Calculated properties

Calculations on the point defect Fe_Al in Al7BN8 (space group Cm) (ordered alloy, Wyckoff position 4b coordinated by 4 N atoms at 1.90 Å on average, in the growth limit that minimizes the defect formation energy, with Fe and Al chemical potentials of 0 and -2.23 eV referenced to the pure elements) with r2SCAN with HSE06 band edges (remark: the host itself is unstable; the chemical potentials are unsure; an unsure finite-size correction; not checked against measurements) yield a formation energy at the VBM for charge state +3 of -1.38 eV and a formation energy at the VBM for charge state -3 of 14.66 eV.